DFT-r2SCAN gives a Si dangling bond (backed by two Si and one O) with added O near the interface of HfO2/SiO2 on Si(001) (0.6 Å into the Si from interface 1, the upper (001) face of Si against SiO2) (remark: one site in one model; shallow levels aren't counted; a lower structure may be missing; the passivant also bonds to other atoms; the defect moves or rebonds away from this site) a stable defect charge at EF − EV = 0, with EV that of Si of 1 e and a q at EF = E_CBM of Si of -1 e.